Simulation summary

compound  symmetry  case  functional  remark  result
aqueous cleavage of the Si-O bond of SiH2(OSiH3)-OSiH3 (a cluster model of hydrogen silsesquioxane) by water (helped by H3PO4)  -  3 added explicit waters, c(etchant) = 1 mol/L, direct no-adduct path instead of the lowest path located  r2SCAN-D4/SMD//B3LYP-D4  this method missed its lab check  largest free energy barrier at 25 °C measured from the reactants or any preceding minimum 70.3 kJ mol⁻¹
bare CoSi2(111), ending in a Si-Co-Si trilayer  -  C atom (bonded to 3 H and N; one of 2 alike) of intact adsorbed HNMe2, coverage 0.91 per nm²  r2SCAN+rVV10  -  bonded C–H distance 1.09 Å; bonded C–N distance 1.48 Å; height above the topmost non-hydrogen atom of the adsorbate-free surface 2.6 Å
silicon-I  -  K interstitial, charge state +1  r²SCAN  -  K self-force constant (same in all directions) 13.3 eV/Å²
Ru(0001)-(2×2) with 0.25 ML of O in hcp sites  -  C atom (bonded to H and 2 C; one of 4 alike) of intact adsorbed benzotriazole, 0.99 nm⁻² coverage  r2SCAN ΔSCF on r2SCAN+rVV10 geometries  its lab check passed, but had no case like this  C 1s core-level binding energy relative to E_F (calibrated against one experimental peak) 283.96 eV
NaCl-type AlN with beryllium substituting for 2.08% of the cations and oxygen for 2.08% of the anions  -  relaxed lattice parameters and positions (zero stress), one Al₄₇BeN₄₇O SQS, no configurational averaging  GGA-PBEsol  not checked against measurements  lattice parameter a 4.041 Å
gas-phase DI channel e⁻ + GeF₄(OH₂) → 2e⁻ + GeF₃(OH₂)⁺ + F  -  -  B2GP-PLYP-D3(BJ)//ωB97X-D3(BJ)  not checked against measurements  thermodynamic threshold energy at 0 K 12.87 eV
zinc-blende indium phosphide  F4̄3m  Sn substituting for In, defect charge +1, concentration 1e20 cm⁻³, carrier-phonon scattering not included  HSE06 (partly with r2SCAN force constants) + T-matrix and Boltzmann transport  the same calculation in r2SCAN missed its lab check on dopants that give free carriers; the defect's scattering is probably a little low  κ_ph at T = 200 K 95.1 W/m-K; κ_ph at T = 400 K 41.9 W/m-K; κ_ph at T = 600 K 25.2 W/m-K
the reaction Rh(C2H4)2(Cp)* + H* → Rh(C2H4)2* + CpH* on Rh(111) precovered with 5.1 H per nm²  -  1.57 nm² cell  harmonic transition-state theory on r2SCAN+rVV10//rev-vdW-DF2  the same calculation in rev-vdW-DF2 missed its lab check on clean surfaces' barriers; the barrier may be too low, as DFT didn't follow the whole path; DFT didn't follow the whole path; the slab's lower magnetic state isn't used; may be too fast, as any rise to the separated fragments isn't counted  log10 of the forward rate constant in s⁻¹ at 200 °C, per site at unit coverages 0.9; log10 of the forward rate constant in s⁻¹ at 300 °C, per site at unit coverages 3.1; log10 of the forward rate constant in s⁻¹ at 400 °C, per site at unit coverages 4.7
the aqueous conversion of [CdCl2(H2O)4] (octahedral, singlet) to [CdCl2(H2O)2] (tetrahedral, singlet)  -  balanced by liquid water  r2SCAN-D4/SMD//B3LYP-D4 with no outer waters  not checked against measurements  standard Gibbs free energy change at 25 °C -2.9 kJ mol⁻¹
3C-SiC  F-43m  Ba on C's site, charge +4, no free-carrier scattering, 1e20 defects/cm³  r2SCAN + T-matrix and Boltzmann transport  this method missed its lab check on dopants that give free carriers  mean inverse phonon lifetime at 2 THz from the defect mass difference alone 1.8 ns⁻¹; mean inverse phonon lifetime at 3 THz from the defect mass difference alone 17 ns⁻¹; mean inverse phonon lifetime at 4 THz from the defect mass difference alone 170 ns⁻¹; mean inverse phonon lifetime at 6 THz from the defect mass difference alone 230 ns⁻¹; mean inverse phonon lifetime at 8 THz from the defect mass difference alone 76 ns⁻¹; mean inverse phonon lifetime at 12 THz from the defect mass difference alone 76 ns⁻¹
amorphous HfO₂ with 6.7 OH per 100 Å² of surface  -  reaction [C4H9O3P]H* + Hf(NEtMe)4 → [C4H9O3P]Hf(NEtMe)3* + HNEtMe (Hf(NEtMe)4 = tetrakis(ethylmethylamido)hafnium) at a full inhibitor layer of butylphosphonic acid (bound by BuPO3H2 + OH* → PC4H10O3* + H2O; 3.3 per nm²), less one molecule per cell,, in-plane cell area 1.19 nm², pressure of the gas 10 Pa  transition-state theory on r2SCAN+rVV10  not checked against measurements; an unconfirmed saddle; one patch of a glass that a learned potential made; with estimated vibrations  Arrhenius activation energy referenced to the adsorbed state at 250 °C 0.68 eV; log10 of the prefactor of the reaction from the adsorbed state in s⁻¹ at 250 °C 11.1; log10 of the surface reaction rate constant relative to the adsorbed state, k in s⁻¹, T = 250 °C 4.6; lg of the reactive collision probability at the surface at 250 °C -3.1
β-Ga2O3  C2/m  interstitial C, charge +3, spin 1/2, about Cs symmetry, nucleus: Ga with 6 O at 1.91 to 2.11 Å, 4.84 Å from the atom with the most spin, mean of 2 alike  PBEsol on HSE06 geometries  this charge is never the stable one  ⁶⁹Ga quadrupole coupling constant 12.0 MHz; N↑ − N↓ in the atom's Voronoi cell 0.003 electrons
the aqueous cleavage of the Ge-H bond of GeH(GeH3)2-H (a cluster model of germanium) by F⁻  -  no further explicit waters, etchant at 1 mol/L, direct path with no adduct  r2SCAN-D4/SMD//B3LYP-D4  this method missed its lab check; the change with temperature is unreliable; rough, as its top isn't a saddle; with so few waters the separated reactants lie too high, so the etchant seems too reactive; ωB97M-V's barriers for Ge and SiGe are far above those from measured etch rates  log₁₀(k_TST/s⁻¹) per bond (80 °C, [etchant] = 1 M) -4.1
gas-phase electron-impact dissociative ionization HfClBr₃ + e⁻ → Br⁺ + HfClBr₂ + 2e⁻  -  -  ωB97M-V//ωB97X-D3(BJ)  not checked against measurements  thermodynamic threshold energy at 0 K 16.15 eV
H₂O on TiN(111) covered by a full layer of F at the positions the next N atoms would take  -  adsorbed as the whole molecule, 1.08 per square nanometre  r2SCAN+rVV10  an idealized termination  E_def,surf 0.02 eV; deformation energy of the adsorbate 0.00 eV; ΔE_int of the deformed adsorbate and slab -0.17 eV; E_c^nl contribution to E_ads -0.08 eV; change in zero-point energy upon adsorption 0.03 eV; highest harmonic wavenumber of the adsorbate 3898 cm-1
amorphous SiOC (9 at.% C, no H, modeled as Si₄₂C₁₀O₆₄)  -  one Ar atom, static structure, most stable location in one simulation box, center-to-nearest-atom distance in undisturbed glass: 3.45 Å, shortest contact: Ar···O 3.45 Å  r2SCAN+rVV10  the glass is a bond-switching model  QTAIM charge of Ar 0.00 e; Δr_max of the host atoms 0.01 Å; ΔE_strain of the amorphous host 0.00 eV
amorphous phase of In-Ga-Zn-O with 3:1:2 cation stoichiometry  -  Ga atom (bonded to 4 O; 3.08 Å from the defect) at interstitial H (charge +1; as a hydroxyl; nearest metals In at 2.6 Å, In at 2.7 Å, Ga at 2.9 Å, In at 3.0 Å and Ga at 3.1 Å)  r²SCAN  not checked against measurements; a learned potential made the glass; without the cell's charged background, about 0.2 eV higher per unit of positive charge; with the core hole its sign may differ  initial-state gallium 1s core-electron binding energy minus its mean value in the film without defects 0.47 eV; Ga 1s binding energy shift in the initial-state approximation, relative to the same atom without the defect 0.11 eV
gaseous SnHI  -  name: hydridoiodotin  ωB97M-V//ωB97X-D3(BJ)  not checked against measurements  vertical ionisation energy (VIE) 8.83 eV; IP_ad 8.69 eV; AEA 1.60 eV
substitutional CN on the Te site in a freestanding 2H-MoTe₂ monolayer  -  -  r2SCAN+rVV10  a lower bound, as the guest's own compounds aren't counted; not checked against measurements  neutral-defect formation energy (molybdenum-rich, C from graphite, N from gaseous N₂) 2.00 eV; neutral-defect formation energy (tellurium-rich, C from graphite, N from gaseous N₂) 2.33 eV
electron-induced dipolar dissociation of gaseous GaFCl into F⁻ and GaCl⁺  -  -  CCSD(T)//ωB97X-D3(BJ)  not checked against measurements  thermodynamic threshold energy at 0 K 9.67 eV
one Re atom on free-standing single-layer h-BN from which one hexagonal ring of six atoms is removed  -  adsorbed state, relaxed  r2SCAN+rVV10  this method missed its lab check  perpendicular distance from the mid-plane of the sheet 0.00 Å
SiH3(NMe2) adsorbed on fluorinated rutile TiO2(110), with 5.2 terminal F and 5.2 bridging F per nm²  -  coverage 0.87 per nm², intact  r2SCAN+rVV10  the gap nearly closes, so it's sensitive to the cell and method; the surface is metastable, as it has a lower form; at best metastable, as a reacted form is lower in r2SCAN+rVV10  net QTAIM charge of the adsorbate 0.47 e; adsorption-induced change in vacuum level, ΔE_vac -1.44 eV; adsorbate magnetic moment, Hirshfeld spin analysis, magnitude 0.42 μB
Co(0001) (clean surface)  -  ordered monolayer of the phosphonic acid C11H25O4P (R-PO(OH)2 → RPO3H* + ½ H2, R = 11-hydroxyundecyl), 1-molecule cell, 3.17 molecules/nm²  optB88-vdW on rev-vdW-DF2 geometries  this kind of calculation missed its lab check; such changes were mostly too negative; noisy by about 0.05 eV  change in work function after coating (Δφ) -0.51 eV
reaction OsF₂(g) + e⁻ → OsF(g) + F⁻(g)  -  -  CCSD(T)//ωB97X-D3(BJ)  not checked against measurements; includes a large, rough spin-orbit shift  thermodynamic threshold energy at 0 K 1.83 eV
Hf₂Si₂O₅N₂ glass  -  reaction Si-O + HF → Si-F + H-O of one molecule with one Si-O bond, for a typical Si–O bond of 1.68 Å, with 2 O and 2 N neighbors on the attacked Si and 1 Si and 2 Hf on the leaving O, whose other bonds make angles of 92° and 127° with this bond  r2SCAN+rVV10  a learned potential made the glass  ZPE correction to the energy of the reactant complex (relative to the isolated molecule and pristine glass) 0.06 eV
a-InGaZnO₄ (cooling rate 270 K/ps)  -  O atom (bonded to 2 In and 1 Ga; to 2 In and 2 Ga without the defect; 3.14 Å from the defect) at an O vacancy holding two H (charge 0; as two H on metals; the missing O was bonded to 1 In, 1 Ga and 2 Zn; nearest metals Ga at 1.9 Å, Zn at 2.1 Å, Zn at 3.1 Å, In at 3.3 Å and In at 3.4 Å)  r²SCAN  not checked against measurements; a learned potential made the glass; includes a lasting rearrangement of the glass; with the core hole its sign may differ  initial-state oxygen 1s core-electron binding energy minus its mean value in the film without defects 0.06 eV; O 1s binding energy shift in the initial-state approximation, relative to the same atom without the defect -0.49 eV
amorphous In-Ga-Zn oxide (In:Ga:Zn = 3:1:1)  -  O atom (bonded to 2 In and 2 Ga at 1.89 to 2.28 Å), defect-free, quenched sample 4  HSE06 on r2SCAN geometries  such values missed their lab check; a learned potential made the glass  C_Q(¹⁷O) 1.64 MHz
α-alumina  R3̄c  Hf substituting for Al, most stable geometry for each charge state  r²SCAN  not checked against measurements  relaxation volume in charge state 0 11.2 Å3
polar orthorhombic (Pca21) Hf0.5Zr0.5O2 with Mg on 6.25% of the cation sites and compensating vacancies on 3.12% of the O sites  -  (111) film at +2% biaxial strain, one quasi-random Hf15Zr15Mg2O62 cell, single domain, axis 1 the long one and 3 along the polarization as counted from fluorite  r2SCAN+rVV10  not checked against measurements  piezoelectric stress coefficient e33 -0.68 C/m2; piezoelectric stress coefficient e31 -1.00 C/m2; piezoelectric stress coefficient e32 -1.29 C/m2; piezoelectric stress coefficient e15 0.02 C/m2; piezoelectric stress coefficient e24 0.76 C/m2
gaseous Ti(NEtMe)4  -  -  PBE0-D3(BJ)  -  molecular dipole moment 0.10 D; orbital energy of the HOMO -5.70 eV; calculated HOMO-LUMO energy gap 5.26 eV; ZPE 1155.6 kJ mol⁻¹; S°(298 K) 714 J/(mol K); harmonic wavenumber of the strongest infrared band 2969 cm-1
rock salt AlN  -  stress-free  GGA-PBEsol  -  lattice parameter a 4.045 Å
reaction C₆H₆NO₂⁺(aq) ⇌ C₆H₅NO₂(aq) + H⁺(aq)  -  ligand, in any protonation state: picolinate  ωB97M-V/SMD//B3LYP-D4 with 12 explicit outer waters  the method's mean absolute error on like measurements is 1.1 log units  pK_a at 25 °C 0.9; Δ_rG⦵(25 °C) 5.0 kJ mol⁻¹